DFT results

WPt2 (Immm) | RPBE + Boltzmann transport (remark: the same calculation in r2SCAN missed its lab check) | electron mean free path at 295 K, as ρλ over the phonon-limited resistivity (along a): 5.32 nm | electron mean free path at 295 K, as ρλ over the phonon-limited resistivity (along b): 5.46 nm | electron mean free path at 295 K, as ρλ over the phonon-limited resistivity (along c): 5.02 nm | current-weighted electron mean free path at 295 K (along a): 7.00 nm | current-weighted electron mean free path at 295 K (along b): 5.81 nm | current-weighted electron mean free path at 295 K (along c): 5.73 nm